r2SCAN+rVV10 gives a free-standing (101) slab of tetragonal (P42/nmc) ZrO₂ with 6 cation layers (indexed on a 3.6 × 3.6 × 5.2 Å cell, bare, doped with 1 Ca for Zr and 1 O vacancy per 45 Å² cell, dopants in the middle layers) (remark: not checked against measurements; the doped film is only metastable; includes a rearrangement of a face) a solution energy per calcium atom from rock-salt CaO, releasing monoclinic ZrO₂ of 0.237 eV per Ca and a magnitude of the doping-induced change in the vacuum-level step of 0.29 eV.